DFT results

NH2/NH-terminated β-Si3N4(0001) (6.0 NH2 nm⁻², 6.0 NH nm⁻²), reaction N-H* + RuCp2 → N-Ru(C5H5)* + CpH (first ligand exchange), 1.50 nm² cell | RPBE//r²SCAN+rVV10 (remark: not checked against measurements) | adsorption energy before reaction (negative if bound) 0.22 eV | reaction energy (from the separated reactants to the separated products) 2.67 eV | reaction energy (from the separated reactants to the separated products, at the best site found) 2.30 eV | reaction energy (from the separated reactants to the adsorbed products, before desorption) 3.09 eV | desorption energy of the gaseous product -0.42 eV
stepped Si(001)-(2×1) with rebonded SB steps, H-terminated except at the reaction site, reaction SiHCl3(g) → SiHCl2* + Cl* (dissociative adsorption) at two neighbouring rebonded atoms at a step's foot (bare Ge and bare Ge), 4.73 nm² cell | r²SCAN+rVV10 (remark: not checked against measurements) | adsorption energy before reaction (negative if bound) -0.40 eV | reaction energy (from the separated reactants to the product) -1.80 eV
H-saturated 4H-SiC(0001) with single-bilayer steps, reaction SiCl2(g) + H* → SiHCl2* (insertion in a surface bond) at a surface C atom at a step's edge, 2.62 nm² cell | rev-vdW-DF2//r²SCAN+rVV10 (remark: not checked against measurements) | adsorption energy before reaction (negative if bound) -0.44 eV | reaction energy (from the separated reactants to the product) -1.04 eV
dimerized Si(100)-(2×1) with one terminal Si-H bond per dimer atom, etch step (*Si)2(*SiH)SnF + HF(g) → (*Si)(*SiH)SnF2 + *SiH (HF breaking the Sn-Si back bond; Sn in place of the reacting Si atom), 1.18 nm² cell | HSE06-D3(BJ)//r²SCAN+rVV10 (remark: not checked against measurements) | adsorption energy before reaction (negative if bound) -0.56 eV | reaction energy (from the separated reactants to the product) 0.16 eV
α-cristobalite SiO2(101) with 4.9 single Si-OH groups per nm², reaction O-H* + Hf(OMe)4 → O-Hf(OMe)3* + MeOH (first ligand exchange), 1.63 nm² cell | r²SCAN+rVV10 (remark: not checked against measurements) | adsorption energy before reaction (negative if bound) -1.50 eV | reaction energy (from the separated reactants to the separated products) -1.20 eV | reaction energy (from the separated reactants to the adsorbed products, before desorption) -2.08 eV | desorption energy of the gaseous product 0.88 eV
clean Si(001)-2x1, one subsurface Sn just under the site, reaction SiH4(g) → SiH3* + H* (dissociative adsorption) at the two atoms of one dimer (bare Si and bare Si), 2.36 nm² cell | rev-vdW-DF2//r²SCAN+rVV10 (remark: not checked against measurements) | adsorption energy before reaction (negative if bound) -0.32 eV | reaction energy (from the separated reactants to the product) -2.01 eV
(100)-oriented HfF4 surface, ligand transfer F* + Ga(NMe2)3 → NMe2* + GaF(NMe2)2, which hands NMe2 to a top Hf atom (originally bonded to 6 F), 1.52 nm² cell | r²SCAN+rVV10 (remark: not checked against measurements) | adsorption energy before reaction (negative if bound) -2.77 eV | reaction energy (from the separated reactants to the separated products) -0.05 eV | reaction energy (from the separated reactants to the adsorbed products, before desorption) -2.20 eV | desorption energy of the gaseous product 2.15 eV
clean (-111)-oriented slab of monoclinic HfO2, ligand transfer O* + BBr3 → O-BBr2* + Br*, which hands Br to a top Hf atom (originally bonded to 6 O), 1.31 nm² cell | rev-vdW-DF2//r²SCAN+rVV10 (remark: not checked against measurements) | adsorption energy before reaction (negative if bound) -2.78 eV | reaction energy (from the separated reactants to the product) -2.76 eV
bare WC(0001), ending in W, etch step CH3F(g) → CH2 (on 3 W) + F (on 1 W) + H (on 3 W) (CH3F breaking its C-F bond), 0.88 nm² cell | r²SCAN+rVV10 (remark: not checked against measurements) | adsorption energy before reaction (negative if bound) -0.46 eV | reaction energy (from the separated reactants to the product) -2.90 eV
H-covered Ge(111), reaction AsH3(g) + H* → AsH2* + H2(g) (exchange with a surface group; the two bonds swap partners) at a surface Ge atom, 1.25 nm² cell | RPBE//r²SCAN+rVV10 (remark: not checked against measurements) | adsorption energy before reaction (negative if bound) 0.12 eV | reaction energy (from the separated reactants to the separated products) -0.28 eV | reaction energy (from the separated reactants to the adsorbed products, before desorption) -0.28 eV | desorption energy of the gaseous product 0.00 eV
clean Si(001) 2×1, reaction GeH4(g) → GeH3* + H* (dissociative adsorption; GeH3 goes to the Si atom and H to the As atom) at the two atoms of one dimer (bare Si and bare As), 2.36 nm² cell | HSE06-D3(BJ)//r²SCAN+rVV10 (remark: not checked against measurements; its electronic state is in doubt) | adsorption energy before reaction (negative if bound) -0.09 eV | reaction energy (from the separated reactants to the product, at the best site found) -1.47 eV
bare Mo(110), reaction TaCl5 → TaCl4* + Cl* (dissociative adsorption), 1.12 nm² cell | r²SCAN+rVV10 (remark: not checked against measurements) | adsorption energy before reaction (negative if bound) -4.76 eV | reaction energy (from the separated reactants to the product, at the best site found) -5.56 eV